First-principles data

HSE06 + spin-orbit coupling gives BaCaAs₂ [P-6m2, #187] an undoped electrical conductivity over relaxation time at 300 K of 0.00030 ×10¹⁸ per Ω m s, an undoped electrical conductivity over relaxation time at 600 K of 0.058 ×10¹⁸ per Ω m s and an undoped electrical conductivity over relaxation time at 900 K of 0.45 ×10¹⁸ per Ω m s. HSE06 + spin-orbit coupling gives monoclinic arsenic selenide [P2₁/c, #14] an undoped electrical conductivity over relaxation time at 900 K of 6.5e-05 ×10¹⁸ per Ω m s. r2SCAN + spin-orbit coupling gives BaIrIn₄ [Pmma, #51] (remark: The undoped crystal's own electrons and holes change the coefficient by 10 μV/K or more up to 10²⁰ per cm³ at 300 K, up to 10²¹ at 600 K and up to 10²¹ at 900 K, and the second set's often at heavier doping and lower temperature too. Those values hang on the overlap, and on giving electrons and holes the same relaxation time. HSE06 gives these bands no gap) an undoped electrical conductivity over relaxation time at 300 K of 200 ×10¹⁸ per Ω m s, an undoped electrical conductivity over relaxation time at 600 K of 190 ×10¹⁸ per Ω m s and an undoped electrical conductivity over relaxation time at 900 K of 190 ×10¹⁸ per Ω m s. HSE06 + spin-orbit coupling gives Rh₃InSnSe₂ [R-3m, #166] an undoped electrical conductivity over relaxation time at 300 K of 55 ×10¹⁸ per Ω m s, an undoped electrical conductivity over relaxation time at 600 K of 58 ×10¹⁸ per Ω m s and an undoped electrical conductivity over relaxation time at 900 K of 64 ×10¹⁸ per Ω m s. HSE06 + spin-orbit coupling predicts that Ba₂AlTe₄ [P2₁/m, #11] has an undoped electrical conductivity over relaxation time at 300 K of 200 ×10¹⁸ per Ω m s, an undoped electrical conductivity over relaxation time at 600 K of 200 ×10¹⁸ per Ω m s and an undoped electrical conductivity over relaxation time at 900 K of 200 ×10¹⁸ per Ω m s. r2SCAN + spin-orbit coupling predicts that PbSe3 [P21/m] (remark: The undoped crystal's own electrons and holes change the coefficient by 10 μV/K or more up to 10¹⁸ per cm³ at 300 K, up to 10¹⁹ at 600 K and up to 10²⁰ at 900 K, and the second set's often at heavier doping and lower temperature too. Those values hang on the gap, and on giving electrons and holes the same relaxation time. r2SCAN usually makes a gap too narrow. HSE06 gives these bands a gap of 0.39 eV) has a smallest eigenvalue of the σ/τ tensor at zero doping and 300 K of 0.020 ×10¹⁸ per Ω m s, a smallest eigenvalue of the σ/τ tensor at zero doping and 600 K of 0.60 ×10¹⁸ per Ω m s and a smallest eigenvalue of the σ/τ tensor at zero doping and 900 K of 2.1 ×10¹⁸ per Ω m s. HSE06 + spin-orbit coupling predicts that Ba2InSbS5 [Cmc21] has an undoped electrical conductivity over relaxation time at 900 K of 9.4e-05 ×10¹⁸ per Ω m s. HSE06 + spin-orbit coupling predicts that InSbS4 [P2/m] has an intrinsic conductivity normalised by the scattering time τ along the axis of highest σ at 600 K of 0.00021 ×10¹⁸ per Ω m s, an intrinsic conductivity normalised by the scattering time τ along the axis of highest σ at 900 K of 0.013 ×10¹⁸ per Ω m s, a σ/τ (no doping, second principal direction, T = 600 K) of 0.00015 ×10¹⁸ per Ω m s, a σ/τ (no doping, second principal direction, T = 900 K) of 0.012 ×10¹⁸ per Ω m s, a smallest eigenvalue of the σ/τ tensor at zero doping and 600 K of 4.9e-05 ×10¹⁸ per Ω m s and a smallest eigenvalue of the σ/τ tensor at zero doping and 900 K of 0.0037 ×10¹⁸ per Ω m s. r2SCAN + spin-orbit coupling gives CuGaTeSe [Cc, #9] (remark: The undoped crystal's own electrons and holes change the coefficient by 10 μV/K or more up to 10¹⁹ per cm³ at 900 K, and the second set's often at heavier doping and lower temperature too. Those values hang on the gap, and on giving electrons and holes the same relaxation time. r2SCAN usually makes a gap too narrow. HSE06 gives these bands a gap of 1.26 eV) an undoped electrical conductivity over relaxation time at 300 K of 6.4e-06 ×10¹⁸ per Ω m s, an undoped electrical conductivity over relaxation time at 600 K of 0.0075 ×10¹⁸ per Ω m s and an undoped electrical conductivity over relaxation time at 900 K of 0.10 ×10¹⁸ per Ω m s. r2SCAN + spin-orbit coupling gives BaSeS₂ [P-42₁m, #113] an undoped electrical conductivity over relaxation time at 900 K of 0.00042 ×10¹⁸ per Ω m s. r2SCAN + spin-orbit coupling predicts that BaSn₂S₃ [P2₁/m, #11] has an undoped electrical conductivity over relaxation time at 900 K of 0.00045 ×10¹⁸ per Ω m s. r2SCAN + spin-orbit coupling gives TiFe₄Si₃ [P4/mmm, #123] (remark: The undoped crystal's own electrons and holes change the coefficient by 10 μV/K or more up to 10¹⁹ per cm³ at 300 K, up to 10²⁰ at 600 K and up to 10²⁰ at 900 K, and the second set's often at heavier doping and lower temperature too. Those values hang on the gap, and on giving electrons and holes the same relaxation time. HSE06 gives these bands a gap of 1.10 eV) an a-axis electrical conductivity per relaxation time σ/τ of the undoped material at 300 K of 0.46 ×10¹⁸ per Ω m s, an a-axis electrical conductivity per relaxation time σ/τ of the undoped material at 600 K of 5.8 ×10¹⁸ per Ω m s, an a-axis electrical conductivity per relaxation time σ/τ of the undoped material at 900 K of 17 ×10¹⁸ per Ω m s, an undoped electrical conductivity over relaxation time along the c axis at 300 K of 0.15 ×10¹⁸ per Ω m s, an undoped electrical conductivity over relaxation time along the c axis at 600 K of 1.5 ×10¹⁸ per Ω m s and an undoped electrical conductivity over relaxation time along the c axis at 900 K of 3.8 ×10¹⁸ per Ω m s. HSE06 + spin-orbit coupling predicts that Sr3SiO [Pnma] has an a-axis electrical conductivity per relaxation time σ/τ of the undoped material at 600 K of 0.0039 ×10¹⁸ per Ω m s, an a-axis electrical conductivity per relaxation time σ/τ of the undoped material at 900 K of 0.081 ×10¹⁸ per Ω m s, an undoped conductivity σ along lattice vector b divided by scattering time τ at 600 K of 0.0052 ×10¹⁸ per Ω m s, an undoped conductivity σ along lattice vector b divided by scattering time τ at 900 K of 0.096 ×10¹⁸ per Ω m s, an undoped electrical conductivity over relaxation time along the c axis at 600 K of 0.0038 ×10¹⁸ per Ω m s and an undoped electrical conductivity over relaxation time along the c axis at 900 K of 0.078 ×10¹⁸ per Ω m s. r2SCAN + spin-orbit coupling predicts that half-Heusler TiIrAs (remark: The undoped crystal's own electrons and holes change the coefficient by 10 μV/K or more up to 10¹⁸ per cm³ at 900 K, and the second set's often at heavier doping and lower temperature too. Those values hang on the gap, and on giving electrons and holes the same relaxation time. r2SCAN usually makes a gap too narrow. HSE06 gives these bands a gap of 1.42 eV) has an undoped electrical conductivity over relaxation time at 600 K of 0.00054 ×10¹⁸ per Ω m s and an undoped electrical conductivity over relaxation time at 900 K of 0.030 ×10¹⁸ per Ω m s. HSE06 + spin-orbit coupling predicts that SrCa₄Te₅ [I4/mmm, #139] has an undoped electrical conductivity over relaxation time at 900 K of 2.7e-05 ×10¹⁸ per Ω m s. r2SCAN + spin-orbit coupling gives NbIrGe [Pnma] (remark: The undoped crystal's own electrons and holes change the coefficient by 10 μV/K or more up to 10²¹ per cm³ at 300 K, up to 10²¹ at 600 K and up to 10²¹ at 900 K, and the second set's often at heavier doping and lower temperature too. Those values, of which some even have their sign reversed, hang on the overlap, and on giving electrons and holes the same relaxation time) an a-axis electrical conductivity per relaxation time σ/τ of the undoped material at 300 K of 66 ×10¹⁸ per Ω m s, an a-axis electrical conductivity per relaxation time σ/τ of the undoped material at 600 K of 66 ×10¹⁸ per Ω m s, an a-axis electrical conductivity per relaxation time σ/τ of the undoped material at 900 K of 66 ×10¹⁸ per Ω m s, an undoped conductivity σ along lattice vector b divided by scattering time τ at 300 K of 66 ×10¹⁸ per Ω m s, an undoped conductivity σ along lattice vector b divided by scattering time τ at 600 K of 68 ×10¹⁸ per Ω m s and an undoped conductivity σ along lattice vector b divided by scattering time τ at 900 K of 72 ×10¹⁸ per Ω m s. HSE06 + spin-orbit coupling gives BiAuSeS [R3m, #160] an undoped electrical conductivity over relaxation time at 600 K of 0.011 ×10¹⁸ per Ω m s and an undoped electrical conductivity over relaxation time at 900 K of 0.18 ×10¹⁸ per Ω m s. HSE06 + spin-orbit coupling predicts that K₄BeAs₂ [R-3m, #166] has an a-axis electrical conductivity per relaxation time σ/τ of the undoped material at 900 K of 0.00098 ×10¹⁸ per Ω m s and an undoped electrical conductivity over relaxation time along the c axis at 900 K of 0.00084 ×10¹⁸ per Ω m s. HSE06 + spin-orbit coupling predicts that NbIrSi [Pnma, #62] has an undoped electrical conductivity over relaxation time along the c axis at 300 K of 46 ×10¹⁸ per Ω m s, an undoped electrical conductivity over relaxation time along the c axis at 600 K of 47 ×10¹⁸ per Ω m s and an undoped electrical conductivity over relaxation time along the c axis at 900 K of 48 ×10¹⁸ per Ω m s. r2SCAN + spin-orbit coupling predicts that Cd₂ZnTe₃ [Cc, #9] has an undoped electrical conductivity over relaxation time at 600 K of 6.3e-05 ×10¹⁸ per Ω m s and an undoped electrical conductivity over relaxation time at 900 K of 0.0043 ×10¹⁸ per Ω m s. r2SCAN + spin-orbit coupling predicts that Al6C3N2 [R-3m] (remark: The undoped crystal's own electrons and holes change the coefficient by 10 μV/K or more up to 10²⁰ per cm³ at 300 K, up to 10²¹ at 600 K and up to 10²¹ at 900 K, and the second set's often at heavier doping and lower temperature too. Those values, of which some even have their sign reversed, hang on the gap, and on giving electrons and holes the same relaxation time. r2SCAN can close a real gap. HSE06 gives these bands a gap of 0.40 eV) has an a-axis electrical conductivity per relaxation time σ/τ of the undoped material at 300 K of 9.2 ×10¹⁸ per Ω m s, an a-axis electrical conductivity per relaxation time σ/τ of the undoped material at 600 K of 19 ×10¹⁸ per Ω m s, an a-axis electrical conductivity per relaxation time σ/τ of the undoped material at 900 K of 28 ×10¹⁸ per Ω m s, an undoped electrical conductivity over relaxation time along the c axis at 300 K of 0.024 ×10¹⁸ per Ω m s, an undoped electrical conductivity over relaxation time along the c axis at 600 K of 0.043 ×10¹⁸ per Ω m s and an undoped electrical conductivity over relaxation time along the c axis at 900 K of 0.063 ×10¹⁸ per Ω m s. r2SCAN + spin-orbit coupling gives CoTaTe₂ [P3m1, #156] (remark: The undoped crystal's own electrons and holes change the coefficient by 10 μV/K or more up to 10¹⁹ per cm³ at 600 K and up to 10²⁰ at 900 K, and the second set's often at heavier doping and lower temperature too. Those values hang on the gap, and on giving electrons and holes the same relaxation time. r2SCAN usually makes a gap too narrow. HSE06 gives these bands a gap of 0.70 eV) an a-axis electrical conductivity per relaxation time σ/τ of the undoped material at 300 K of 0.0015 ×10¹⁸ per Ω m s, an a-axis electrical conductivity per relaxation time σ/τ of the undoped material at 600 K of 0.23 ×10¹⁸ per Ω m s, an a-axis electrical conductivity per relaxation time σ/τ of the undoped material at 900 K of 1.7 ×10¹⁸ per Ω m s, an undoped electrical conductivity over relaxation time along the c axis at 300 K of 0.0015 ×10¹⁸ per Ω m s, an undoped electrical conductivity over relaxation time along the c axis at 600 K of 0.18 ×10¹⁸ per Ω m s and an undoped electrical conductivity over relaxation time along the c axis at 900 K of 1.0 ×10¹⁸ per Ω m s. r2SCAN + spin-orbit coupling predicts that HfCoAs [Pnma, #62] (remark: The undoped crystal's own electrons and holes change the coefficient by 10 μV/K or more up to 10²¹ per cm³ at 300 K, up to 10²¹ at 600 K and up to 10²¹ at 900 K, and the second set's often at heavier doping and lower temperature too. Those values, of which some even have their sign reversed, hang on the overlap, and on giving electrons and holes the same relaxation time. r2SCAN can close a real gap. HSE06 gives these bands no gap) has an undoped electrical conductivity over relaxation time at 300 K of 12 ×10¹⁸ per Ω m s, an undoped electrical conductivity over relaxation time at 600 K of 19 ×10¹⁸ per Ω m s and an undoped electrical conductivity over relaxation time at 900 K of 26 ×10¹⁸ per Ω m s. HSE06 + spin-orbit coupling gives BaAg2GeS4 [I-42m] an a-axis electrical conductivity per relaxation time σ/τ of the undoped material at 900 K of 0.00012 ×10¹⁸ per Ω m s and an undoped electrical conductivity over relaxation time along the c axis at 900 K of 7.3e-05 ×10¹⁸ per Ω m s.